{"compound": "pre-reaction complex of the gas-phase ligand exchange AlH(CH3)2 + SiH2I2 → AlH(CH3)I + SiH2ICH3", "system": "multiplicity = 1", "method": "r2SCAN-D4//ωB97X-D3(BJ)", "remark": "not checked against measurements", "ΔH(298 K) relative to separated reactants [kJ/mol]": -25.3}
{"compound": "reactant complex of the gas-phase reaction MoO2Br2 + SiF(OH)(OSiH3)2 → MoO2(OSiF(OSiH3)2)Br + HBr", "system": "singlet; second reactant: a molecular model of a silanol beside a fluoride; surface modeled: silica", "method": "r2SCAN-D4//ωB97X-D3(BJ)", "remark": "not checked against measurements", "ΔH(298 K) relative to separated reactants [kJ/mol]": -36.3}
{"compound": "product adduct in the gas-phase ligand-exchange reaction of AlH(CH3)2 with Zn(C2H5)2 to give AlH(C2H5)(CH3) and Zn(C2H5)(CH3)", "system": "multiplicity = 1", "method": "PBE0-D3(BJ)//ωB97X-D3(BJ)", "remark": "not checked against measurements", "ΔH(298 K) relative to separated reactants [kJ/mol]": -93.7}
{"compound": "ligand-exchange intermediate for AlCl3(g) + Al(CH3)3(g) → Al(CH3)Cl2(g) + Al(CH3)2Cl(g)", "system": "singlet, with both the reactant and the product bonds", "method": "PBE0-D3(BJ)//ωB97X-D3(BJ)", "remark": "not checked against measurements", "ΔH(298 K) relative to separated reactants [kJ/mol]": -132.4}
{"compound": "pre-reaction complex of the gas-phase ligand exchange SiCl(CH3)3 + BH3 → SiHCl(CH3)2 + BH2CH3", "system": "multiplicity = 1", "method": "PW6B95-D3(BJ)//ωB97X-D3(BJ)", "remark": "not checked against measurements", "ΔH(298 K) relative to separated reactants [kJ/mol]": -29.0}
{"compound": "MoO2Br···SiBrCl3 product complex formed by gas-phase abstraction from MoO2Br2 by SiCl3", "system": "doublet state", "method": "PW6B95-D3(BJ)//ωB97X-D3(BJ)", "remark": "not checked against measurements", "ΔH(298 K) relative to separated reactants [kJ/mol]": -70.1}
{"compound": "encounter complex of RuCl2(CO)3 and SiH2 preceding the gas-phase insertion that yields Ru(SiH2Cl)Cl(CO)3", "system": "multiplicity = 1", "method": "PW6B95-D3(BJ)//ωB97X-D3(BJ)", "remark": "not checked against measurements", "ΔH(298 K) relative to separated reactants [kJ/mol]": -228.6}
{"compound": "ligand-exchange intermediate for TaI5(g) + Al(CH3)3(g) → Ta(CH3)I4(g) + Al(CH3)2I(g)", "system": "singlet, with both the reactant and the product bonds", "method": "r2SCAN-D4//ωB97X-D3(BJ)", "remark": "not checked against measurements", "ΔH(298 K) relative to separated reactants [kJ/mol]": -47.9}
{"compound": "intermediate of the gas-phase reaction CoCp(CO)2 + Si(CH3)(OSiH3)3 → Co(CH3)(CO)2 + Si(OSiH3)3(cyclo[CHCHCHCHCH])", "system": "singlet, whose only reacting bonds are the old Co-C and the new Co-C; second reactant: a molecular model of a methyl; surface modeled: a low-k organosilicate", "method": "r2SCAN-D4//ωB97X-D3(BJ)", "remark": "not checked against measurements", "ΔH(298 K) relative to separated reactants [kJ/mol]": 180.0}
{"compound": "reactant-side complex (gas-phase silylation, MoCl4 + SiH2Cl2 → Mo(SiHCl2)Cl3 + HCl)", "system": "triplet state", "method": "PBE0-D3(BJ)//ωB97X-D3(BJ)", "remark": "not checked against measurements", "ΔH(298 K) relative to separated reactants [kJ/mol]": -15.6}
{"compound": "ligand-exchange intermediate for MoCl5(g) + BH3(g) → MoHCl4(g) + BH2Cl(g)", "system": "doublet, with both the old and the new bonds", "method": "PW6B95-D3(BJ)//ωB97X-D3(BJ)", "remark": "not checked against measurements", "ΔH(298 K) relative to separated reactants [kJ/mol]": -91.2}
{"compound": "the reactant complex of the gas-phase reaction Mo(CO)5 + Si(OH)2(OSiH3)2 → MoH(OSi(OH)(OSiH3)2)(CO)5", "system": "singlet; second reactant: a molecular model of a geminal silanol; surface modeled: silica", "method": "PBE0-D3(BJ)//ωB97X-D3(BJ)", "remark": "not checked against measurements", "ΔH(298 K) relative to separated reactants [kJ/mol]": -91.5}
{"compound": "WF5···SiCl3F product complex formed by gas-phase abstraction from WF6 by SiCl3", "system": "doublet state", "method": "ωB97M-V//ωB97X-D3(BJ)", "remark": "not checked against measurements; strong spin-orbit coupling is left out", "ΔH(298 K) relative to separated reactants [kJ/mol]": -197.4}
{"compound": "an intermediate of the gas-phase ligand exchange WOF4 + BH3 → WH(O)F3 + BH2F", "system": "singlet, with both the old and the new bonds", "method": "r2SCAN-D4//ωB97X-D3(BJ) (ωB97X-V for some structures)", "remark": "not checked against measurements", "ΔH(298 K) relative to separated reactants [kJ/mol]": -48.3}
{"compound": "product complex of the gas-phase reaction H2O + Si(OH)3(Si(OH)3) → SiH(OH)3 + Si(OH)4", "system": "singlet; second reactant: a molecular model of an oxygen vacancy, which is an Si-Si bond; surface modeled: silica", "method": "PW6B95-D3(BJ)//ωB97X-D3(BJ)", "remark": "not checked against measurements", "ΔH(298 K) relative to separated reactants [kJ/mol]": -173.8}
{"compound": "the reactant complex of the gas-phase addition WO2Cl2 + BH3 → WH(O)(BH2O)Cl2", "system": "singlet", "method": "r2SCAN-D4//ωB97X-D3(BJ)", "remark": "not checked against measurements", "ΔH(298 K) relative to separated reactants [kJ/mol]": -44.8}
{"compound": "reactant complex of the gas-phase reaction Hf(CH3O)3Cp + Si(OH)2(OSiH3)2 → Hf(OSi(OH)(OSiH3)2)(CH3O)2Cp + CH3OH", "system": "singlet; second reactant: a molecular model of a geminal silanol; surface modeled: silica", "method": "PBE0-D3(BJ)//ωB97X-D3(BJ)", "remark": "not checked against measurements", "ΔH(298 K) relative to separated reactants [kJ/mol]": -67.8}
{"compound": "the reactant complex of the gas-phase ligand exchange MoCl4 + AlH(CH3)2 → MoHCl3 + Al(CH3)2Cl", "system": "triplet", "method": "ωB97M-V//ωB97X-D3(BJ)", "remark": "not checked against measurements", "ΔH(298 K) relative to separated reactants [kJ/mol]": -50.0}
{"compound": "reactant complex of the gas-phase reaction RuCp2 + C6H5OH → Ru(OC6H5)Cp + CpH", "system": "singlet; second reactant: a molecular model of a phenolic hydroxyl; surface modeled: an oxidised carbon mask, or a resist", "method": "ωB97M-V//ωB97X-D3(BJ)", "remark": "not checked against measurements", "ΔH(298 K) relative to separated reactants [kJ/mol]": -32.6}
{"compound": "the reactant complex of the gas-phase protolysis Cu(iPr-amd) + HCOOH → Cu(HCOO) + HiPr-amd", "system": "singlet; HiPr-amd: N,N'-diisopropylacetamidine, iPr-amd: N,N'-diisopropylacetamidinate", "method": "ωB97M-V//ωB97X-D3(BJ)", "remark": "not checked against measurements", "ΔH(298 K) relative to separated reactants [kJ/mol]": -70.3}
{"compound": "pre-reaction complex of the gas-phase ligand exchange InCl3 + SiH2Cl2 → InHCl2 + SiHCl3", "system": "multiplicity = 1", "method": "PW6B95-D3(BJ)//ωB97X-D3(BJ)", "remark": "not checked against measurements", "ΔH(298 K) relative to separated reactants [kJ/mol]": -32.7}
{"compound": "product complex of the gas-phase reaction Si(CH3)2(N(CH3)2)2 + cyclo[NHSiH2NHSiH2] → Si(CH3)2(N(CH3)2)(cyclo[NSiH2NHSiH2]) + HN(CH3)2", "system": "singlet; second reactant: a molecular model of a silazane ring of two Si; surface modeled: silicon nitride", "method": "ωB97M-V//ωB97X-D3(BJ)", "remark": "not checked against measurements; a structure keeps a stray imaginary mode", "ΔH(298 K) relative to separated reactants [kJ/mol]": -67.2}
{"compound": "encounter complex of RhCl(CO) and CH3OH en route to the oxidative-addition product RhH(CH3O)Cl(CO) in the gas phase", "system": "triplet state", "method": "ωB97M-V//ωB97X-D3(BJ)", "remark": "not checked against measurements", "ΔH(298 K) relative to separated reactants [kJ/mol]": -65.0}
{"compound": "ligand-exchange intermediate for TiCl4(g) + BH3(g) → TiHCl3(g) + BH2Cl(g)", "system": "singlet, with both the reactant and the product bonds", "method": "PW6B95-D3(BJ)//ωB97X-D3(BJ)", "remark": "not checked against measurements", "ΔH(298 K) relative to separated reactants [kJ/mol]": -69.5}
{"compound": "pre-reactive complex in the gas-phase reaction of MoF6 with HN(CH3)2 forming Mo(N(CH3)2)F5 and HF", "system": "multiplicity = 1", "method": "ωB97M-V//ωB97X-D3(BJ)", "remark": "not checked against measurements", "ΔH(298 K) relative to separated reactants [kJ/mol]": -76.1}
{"compound": "intermediate of the gas-phase ligand exchange HfCl4 + Al(N(CH3)2)3 → Hf(N(CH3)2)Cl3 + Al(N(CH3)2)2Cl", "system": "singlet, with both the reactant and the product bonds", "method": "ωB97M-V//ωB97X-D3(BJ)", "remark": "not checked against measurements", "ΔH(298 K) relative to separated reactants [kJ/mol]": -201.5}
{"compound": "ligand-exchange intermediate for RhF6(g) + AlCl3(g) → RhClF5(g) + AlCl2F(g)", "system": "quartet, whose only reacting bonds are the old Rh-F and the new Al-F", "method": "r2SCAN-D4//ωB97X-D3(BJ)", "remark": "not checked against measurements", "ΔH(298 K) relative to separated reactants [kJ/mol]": -80.7}
{"compound": "pre-reaction complex of the gas-phase reaction Si(OCH3)3(CH2CH2CH3) + SiF(OH)(OSiH3)2 → Si(OCH3)2(CH2CH2CH3)(OSiF(OSiH3)2) + CH3OH", "system": "singlet; second reactant: a molecular model of a silanol beside a fluoride; surface modeled: silica", "method": "PBE0-D3(BJ)//ωB97X-D3(BJ)", "remark": "not checked against measurements", "ΔH(298 K) relative to separated reactants [kJ/mol]": -51.5}
{"compound": "ligand-exchange intermediate for Ti(CH3)Cl3(g) + BH3(g) → TiH(CH3)Cl2(g) + BH2Cl(g)", "system": "singlet, with both the reactant and the product bonds", "method": "ωB97M-V//ωB97X-D3(BJ)", "remark": "not checked against measurements", "ΔH(298 K) relative to separated reactants [kJ/mol]": -60.1}
{"compound": "product adduct in the gas-phase ligand-exchange reaction of GaF3 with Al(C2H5)3 to give Ga(C2H5)F2 and Al(C2H5)2F", "system": "multiplicity = 1", "method": "ωB97M-V//ωB97X-D3(BJ)", "remark": "not checked against measurements", "ΔH(298 K) relative to separated reactants [kJ/mol]": -327.2}
{"compound": "ligand-exchange intermediate for WO2Cl2(g) + BH3(g) → WH(O)2Cl(g) + BH2Cl(g)", "system": "singlet, whose only reacting bonds are the old W-Cl and the new W-H, off the path", "method": "PBE0-D3(BJ)//ωB97X-D3(BJ)", "remark": "not checked against measurements", "ΔH(298 K) relative to separated reactants [kJ/mol]": -102.2}
{"compound": "the reactant complex of the gas-phase reaction MoOCl4 + SiH(OSiH3)3 → MoO(Si(OSiH3)3)Cl3 + HCl", "system": "singlet; second reactant: a molecular model of a hydride; surface modeled: silica", "method": "PW6B95-D3(BJ)//ωB97X-D3(BJ)", "remark": "not checked against measurements", "ΔH(298 K) relative to separated reactants [kJ/mol]": -51.0}